LAK on r²SCAN geometries run on amorphous indium gallium oxide with an atomic In:Ga ratio of 2:1, O atom (bonded to 2 In and 2 Ga; 3.26 Å from the defect) at an O vacancy holding one H (charge -1; as H on metal; the missing O was bonded to 4 In; nearest metals In at 2.0 Å, In at 2.2 Å, In at 2.4 Å, In at 2.6 Å and Ga at 3.4 Å) (remark: such values missed their lab check; a learned potential made the glass; it may ionize in a larger cell; metals trap two of the electrons, and in HSE06 such forms are almost never as stable as charge +1; includes a lasting rearrangement of the glass) finished: quadrupole coupling C_Q of ¹⁷O = -2.10 MHz
r²SCAN+rVV10 run on ZrO2(001) (monoclinic phase, bare surface), etch step CHF3(g) → CF2 (near the surface, with no covalent bond to it) + F (on 2 Zr) + H (on 1 O) (CHF3 breaking its C-F bond), surface unit cell of 1.07 nm² (remark: not checked against measurements; the surface is metastable, as it has a lower form) finished: adsorption energy before reaction (negative if bound) = -0.65 eV, reaction energy (from the separated reactants to the product) = -0.37 eV
RPBE on r²SCAN geometries run on hexagonal palladium silicide (Pd2Si) in P-62m, Ti_i center (remark: not checked against measurements) finished: solution energy (against bulk Ti) = 0.05 eV
RPBE//r²SCAN+rVV10 run on ScF3(100), fivefold site, ligand transfer F* + BCl3 → Cl* + BFCl2, which hands Cl to a top Sc atom (originally bonded to 5 F; already with 2 Cl in place of as many F), surface unit cell of 1.62 nm² (remark: r2SCAN+rVV10 missed its lab check on barriers; a higher saddle may lie on the way; other bonds change too; the saddle covers only a later part of the step) finished: activation barrier (from the adsorbed state) = 0.28 eV, transition-state energy (relative to the separated reactants) = 0.14 eV, overall barrier (largest rise from any state to a later one, desorption included) = 0.30 eV
rev-vdW-DF2 run on CH3CH2I on the (110) surface of molybdenum precovered with 10.7 CO species per nm², 1.12 nm² surface supercell finished: shortest bond from adsorbate I to surface Mo = 2.83 Å, longest C-H bond length within the adsorbate = 1.10 Å, C-C bond length within the adsorbate = 1.50 Å, C-I bond length within the adsorbate = 2.26 Å
PBE0-D3(BJ) on r²SCAN+rVV10 geometries run on amorphous SnO2, reaction Sn-O + NH3 → Sn-NH2 + H-O of one molecule with one Sn-O bond, mean over 3 typical bonds (remark: barely checked against measurements; a learned potential made the glass; probably about 0.2 eV too low, to judge by coupled cluster on molecules; the search is unsure in glasses with a metal; at some sites the attacked bond doesn't fully break; at some sites it includes a lasting rearrangement of the glass) finished: transition-state energy (relative to the free gas and the empty glass) = 2.49 eV
rev-vdW-DF2 run on reaction Ir(hfac)(CO)* → Ir(hfac)* + CO* on Ir(100), hfac: hexafluoroacetylacetonate (remark: this method missed its lab check; a bond is so stretched that an adsorbate may be little more than its pieces; the barrier may be far too high, as the path may not begin at the reactant's lowest pose) finished: activation barrier from the adsorbed reactant = 0.42 eV
DFT (r2SCAN) run on cubic cobalt disilicide (CoSi2) in Fm-3m, C1 fluorite lattice, fully relaxed shear along [1-10] on the (110) plane finished: lowest phonon frequency (over a small supercell's wavevectors without the translations, negative if imaginary, at 14% shear strain) = 2.13 THz, lowest phonon frequency (over a small supercell's wavevectors without the translations, negative if imaginary, at 17.5% shear strain) = 1.24 THz
r²SCAN+rVV10 run on the (11-20) surface of wurtzite (P63mc) ZnO, bare, lowest termination found (remark: not checked against measurements) finished: surface energy = 1.35 J/m²
RPBE//rev-vdW-DF2 run on reaction Ru(C2H5)Cp(CO)2* → RuCp(CO)2* + C2H5* on Ru(0001) precovered with 5.0 C2H5 per nm², 1.59 nm² surface supercell (remark: the layer rearranges into a higher form than its reference, and a lower one may exist; the search may have missed a lower arrangement of the layer; any barrier to entering the layer is left out) finished: energy of the transition state relative to the gas-phase reactant = 3.28 eV
LDA + Landauer transport run on ruthenium at the Σ13 (320) symmetric tilt boundary about the [001] axis in fcc copper, taking the place of copper atoms, 4.34 solute atoms per square nanometre (remark: the same calculation in r2SCAN missed its lab check on pure metals' clean boundaries; what a magnetic solute adds depends strongly on the functional; the functionals differ on the solute's moment; may not be converged; its magnetic state is unsure) finished: specific resistance of one spin channel alone (spin up) = 1.17 fΩ m², specific resistance of one spin channel alone (spin down) = 1.17 fΩ m²
r²SCAN + a Boltzmann size-effect model run on rhombohedral platinum cobaltate (CoPtO2) in R-3m, (10-11) surface orientation, in-plane transport direction orthogonal to [-12-10], no grain boundaries, purely diffuse surface scattering (remark: not checked against measurements; its bulk resistivity comes from a calculation that missed its lab check) finished: thin-film resistivity at 295 K (5 nm thick) = 33800 μΩ cm, thin-film resistivity at 295 K (10 nm thick) = 22100 μΩ cm, thin-film resistivity at 295 K (20 nm thick) = 15300 μΩ cm
ωB97M-V/SMD//B3LYP-D4 run on hydrolysis of the Si–O bond in the SiO2 cluster model SiF3-OSi(OH)3 by H2O in aqueous solution, 6 additional explicit water molecules, pure water, associative mechanism (remark: this method missed its lab check; the change with temperature is unreliable) finished: Gibbs energy barrier at 80 °C (largest rise from the reactants or any minimum reached first) = 30.0 kJ/mol, log10 of the Eyring rate per bond in s⁻¹ (80 °C, in pure water) = 8.4, Gibbs energy barrier at 160 °C (largest rise from the reactants or any minimum reached first) = 47.7 kJ/mol, log10 of the Eyring rate per bond in s⁻¹ (160 °C, in pure water) = 7.2
HSE06 ΔSCF on r²SCAN+rVV10 geometries run on (101) face of alpha-cristobalite SiO2 carrying 4.9 hydroxyls per square nanometre as single silanols, surface O atom (bonded to H and Si, and to Ta of the adsorbate; donating an H bond to O; 0.1 Å above the adsorbate-free surface's top heavy atom) beside intact adsorbed TaI5, adsorbed at an areal density of 0.61/nm² (remark: its lab check passed, but had no case like this) finished: core-level O 1s binding energy (from the vacuum level of the adsorbate-free surface, calibrated to one measured line) = 539.21 eV, core-level O 1s binding-energy shift (relative to the substrate's own line) = 1.26 eV
r²SCAN ΔSCF on r²SCAN+rVV10 geometries run on pristine NiAl (110) facet, surface Al atom (bonded to 6 Ni and 4 Al, and to O of the adsorbate; 0.1 Å above the adsorbate-free surface's top heavy atom) beside intact adsorbed phenol, adsorbed at an areal density of 1.08/nm² (remark: its lab check passed, but had no case like this) finished: core-level Al 2p3/2 binding-energy shift (relative to the substrate's own line) = 0.30 eV, initial-state part of the Al 2p3/2 shift (relative to the substrate's own line) = 0.50 eV, final-state (screening) part of the Al 2p3/2 shift (relative to the substrate's own line) = -0.20 eV
r²SCAN+rVV10 run on Sb_6 cluster on TiN(111) with F at 100% of the next-layer N sites, lowest-energy 3D or upright configuration (remark: an idealized termination) finished: shortest Sb-Sb distance within the cluster = 2.86 Å, shortest distance to a surface F atom = 3.46 Å, net Bader charge on the cluster = 0.10 e, net Hirshfeld spin moment on the cluster = 0.0 μB, adhesion energy against the free cluster frozen in this shape (positive if bound) = 0.68 eV